formula; symmetry; system; theory; result
cubic ordered VCoSi0.25Ge0.75; P-43m; pressurized to 4 GPa; HSE; calculated minimum direct band gap 1.966 eV
tetragonal AuCu2Zn; P4/mmm; -; HISS; softest optical mode frequency at q = 0 (negative if unstable) 111.0 cm⁻¹